First-principles data

| formula | space group | method | remark | result | expt. |
|---|---|---|---|---|---|
| tetragonal As1 Si1 Te2 Zr2 | P-4m2, #115 | r2SCAN+rVV10 | metallic, and in good metals electrons carry most of the heat | Pugh ratio (K/G) 1.37; longitudinal sound velocity 3.91 km/s; shear sound velocity 2.38 km/s; average elastic wave velocity v_m 2.63 km/s; θ_Debye 274 K; minimum lattice thermal conductivity κ_min 0.59 W/mK | - |
| tetragonal In2 Pd9 Zn1 | P4/mmm, #123 | r²SCAN | - | reflectivity for light of wavelength 450 nm 59 %; reflectivity for light of wavelength 550 nm 66 %; reflectivity for light of wavelength 633 nm 67 %; reflectivity for light of wavelength 650 nm 67 % | - |
| LaRh6Bi4 | P-6m2 | r²SCAN | - | N(E_F) including spin-orbit coupling 0.57 per eV per atom | - |
| tetragonal Ag1 Au1 Sc1 Y1 | P4mm, #99 | r²SCAN | - | C11 125 GPa; C12 68.7 GPa; C13 74.8 GPa; C33 131 GPa; C44 35.9 GPa; C66 40.9 GPa | - |
| orthorhombic Mg2 O4 Pt1 | Imma, #74 | r²SCAN | - | 5d-projected electron count per Pt site in the occupied bands 7.6; centroid of the occupied Pt 5d PDOS (E_VBM = 0) -4.00 eV; 2p-projected electron count per O site in the occupied bands 5.2; centroid of the occupied O 2p PDOS (E_VBM = 0) -3.66 eV | - |
| Ba2LaTaO6 | P21/c | r²SCAN | - | electron effective mass m* 0.83 mₑ | - |
| monoclinic Ag1 Zn2 | C2/m, #12 | r²SCAN | - | color coordinate L* 84; CIELAB a* 3; CIE 1976 b* coordinate -4; chroma (C*_ab) 5 | - |
| NaBr7 | P-1 | HSE | - | calculated minimum direct energy gap 2.77 eV; calculated band gap including spin-orbit coupling 2.43 eV | - |
| monoclinic Br8 Cs1 H2 Re1 | C2/m, #12 | r2SCAN+rVV10 | - | N(E_F) including spin-orbit coupling 0.21 per eV per atom | - |
| rhombohedral Ag4 Al1 Ca1 Mg2 | R-3m, #166 | r²SCAN | - | bulk modulus K 51 GPa | - |
| monoclinic C8H24Cl2N4 | P2_1/c, #14 | r2SCAN+rVV10 | - | bulk modulus K 12 GPa | - |
| tetragonal Pt3 Rh1 Sc2 Si4 | P-4m2, #115 | r²SCAN | - | real part of the dielectric constant at a wavelength of 633 nm 3.7; ε_2 at 633 nm 15 | - |
| orthorhombic caesium triborate | P2_12_12_1, #19 | r²SCAN | - | r2SCAN E_g w/o SOC 6.13 eV | optical gap = 7.42 eV (absorption edge) |
| orthorhombic Ag1 Pd1 | Pmmn, #59 | r²SCAN | - | E_f -0.06 eV/atom | - |
| monoclinic C12H14Br2SiZr | C2/c, #15 | r2SCAN+rVV10 | - | V_zz at the Zr nucleus -1.19 ×10²¹ V/m²; EFG asymmetry parameter η at the Zr site 0.49; absolute value of eQV_zz/h at the zirconium nucleus 5.07 MHz; highest ν_NQR(Zr) 1.46 MHz; V_zz at the Si nucleus 3.09 ×10²¹ V/m²; EFG asymmetry parameter η at the Si site 0.85 | - |
| tetragonal Au1 Rh1 Ti1 Zn1 | P4mm, #99 | r²SCAN | - | calculated band gap 0.00 eV | - |